formula & space group & system & theory & result & lab value \\
\hline
Hf4La2O11 & Cm, No. 8 & gap: HSE06, wavelength: 589, thickness: 500 & an independent-particle absorption spectrum (r²SCAN, shifted to HSE06's gap) & calculated height of the onset of absorption above the band gap 0.25 eV; spread of the onset of absorption between polarisations 0.04 eV; absorption coefficient at 589 nm 0.00 per μm; limiting solar efficiency of a film 500 nm thick 0.0 %; refractive index at 589 nm 2.09; birefringence at 589 nm 0.014 & - \\
rubidium selenide & P-62m, No. 189 & gap: HSE06, wavelength: 589, thickness: 500 & an independent-particle absorption spectrum (r²SCAN+rVV10, shifted to HSE06's gap) & calculated height of the onset of absorption above the band gap 0.22 eV; spread of the onset of absorption between polarisations 0.23 eV; absorption coefficient at 589 nm 0.00 per μm; limiting solar efficiency of a film 500 nm thick 9.7 %; refractive index at 589 nm 2.02; birefringence at 589 nm 0.015 & - \\
lead zirconate & R3c, No. 161 & gap: HSE06, wavelength: 589, thickness: 500 & an independent-particle absorption spectrum (r²SCAN+rVV10, shifted to HSE06's gap) & calculated height of the onset of absorption above the band gap 0.00 eV; spread of the onset of absorption between polarisations 0.00 eV; absorption coefficient at 589 nm 0.00 per μm; limiting solar efficiency of a film 500 nm thick 0.0 %; refractive index at 589 nm 2.40; birefringence at 589 nm 0.035 & PbZrO3 (Pbam): refractive index = 2.18 (at 589 nm, middle principal value) \\
ScTlCs2F6 & I4/m, No. 87 & gap: HSE06, wavelength: 589, thickness: 500 & an independent-particle absorption spectrum (r²SCAN, shifted to HSE06's gap) & calculated height of the onset of absorption above the band gap 0.27 eV; spread of the onset of absorption between polarisations 0.00 eV; absorption coefficient at 589 nm 0.00 per μm; limiting solar efficiency of a film 500 nm thick 0.0 %; refractive index at 589 nm 1.63; birefringence at 589 nm 0.001 & - \\
NbMo2Te5I & R3m & gap: HSE06, wavelength: 589, thickness: 500 & an independent-particle absorption spectrum (r²SCAN+rVV10, shifted to HSE06's gap) & calculated height of the onset of absorption above the band gap 0.77 eV; refractive index at 589 nm 4.96; birefringence at 589 nm 1.559 & - \\
Rb2LiIrF6 & Fm-3m & gap: HSE06, wavelength: 589, thickness: 500 & an independent-particle absorption spectrum (r²SCAN, shifted to HSE06's gap) & calculated height of the onset of absorption above the band gap 0.25 eV; spread of the onset of absorption between polarisations 0.00 eV; absorption coefficient at 589 nm 0.00 per μm; limiting solar efficiency of a film 500 nm thick 0.0 %; refractive index at 589 nm 1.59; birefringence at 589 nm 0.000 & - \\
arsenic trioxide & Fdd2, No. 43 & gap: HSE06, wavelength: 589, thickness: 500 & an independent-particle absorption spectrum (r²SCAN+rVV10, shifted to HSE06's gap) & calculated height of the onset of absorption above the band gap 0.16 eV; spread of the onset of absorption between polarisations 0.12 eV; absorption coefficient at 589 nm 0.00 per μm; limiting solar efficiency of a film 500 nm thick 0.0 %; refractive index at 589 nm 1.99; birefringence at 589 nm 0.096 & As2O3 (arsenolite, Fd-3m): refractive index = 1.76 (at 589 nm); As2O3 (claudetite, P21/c): size of the birefringence = 0.14 (greatest minus least index) \\
Hg2Cu3S2Cl3 & C2/m, No. 12 & gap: HSE06, wavelength: 589, thickness: 500 & an independent-particle absorption spectrum (r²SCAN+rVV10, shifted to HSE06's gap) & calculated height of the onset of absorption above the band gap 0.16 eV; spread of the onset of absorption between polarisations 0.62 eV; absorption coefficient at 589 nm 2.95 per μm; limiting solar efficiency of a film 500 nm thick 20.8 %; refractive index at 589 nm 2.66; birefringence at 589 nm 0.449 & - \\
lithium perrhenate & P3_121, No. 152 & gap: HSE06, wavelength: 589, thickness: 500 & an independent-particle absorption spectrum (r²SCAN, shifted to HSE06's gap) & calculated height of the onset of absorption above the band gap 0.00 eV; spread of the onset of absorption between polarisations 0.00 eV; absorption coefficient at 589 nm 0.00 per μm; limiting solar efficiency of a film 500 nm thick 0.0 %; refractive index at 589 nm 1.80; birefringence at 589 nm 0.008 & - \\
Au4BrCl3 & Pmm2, No. 25 & gap: HSE06, wavelength: 589, thickness: 500 & an independent-particle absorption spectrum (r²SCAN+D4, shifted to HSE06's gap) & calculated height of the onset of absorption above the band gap 0.45 eV; spread of the onset of absorption between polarisations 0.52 eV; absorption coefficient at 589 nm 0.00 per μm; limiting solar efficiency of a film 500 nm thick 2.6 %; refractive index at 589 nm 2.38; birefringence at 589 nm 0.220 & - \\
silicon & P6_122, No. 178 & gap: HSE06, wavelength: 589, thickness: 500 & an independent-particle absorption spectrum (r²SCAN, shifted to HSE06's gap) & calculated height of the onset of absorption above the band gap 0.68 eV; spread of the onset of absorption between polarisations 0.06 eV; absorption coefficient at 589 nm 0.00 per μm; limiting solar efficiency of a film 500 nm thick 6.3 %; refractive index at 589 nm 3.54; birefringence at 589 nm 0.031 & Si (Fd-3m): refractive index = 3.5 (mid-infrared) \\
PdK3P2I & P2_1/m, No. 11 & gap: HSE06, wavelength: 589, thickness: 500 & an independent-particle absorption spectrum (r²SCAN+rVV10, shifted to HSE06's gap) & calculated height of the onset of absorption above the band gap 0.46 eV; refractive index at 589 nm 2.94; birefringence at 589 nm 1.033 & - \\